Calculations on Ti in bcc Mo (at the Σ3 (110) twist GB) (substituting for Mo, 1.19 solute atoms per nm²) with PBEsol + Landauer transport (remark: the same calculation in r2SCAN missed its lab check on pure metals' clean boundaries; the solute hardly binds there; the solute's site lies off the boundary plane; may not be converged) yield a specific resistance added to the clean boundary's of 0.040 fΩ m², a specific resistance of 0.781 fΩ m², a mean electron reflection probability of 48.3 % and a Landauer conductance per area of 0.6187 ×10¹⁵ S/m².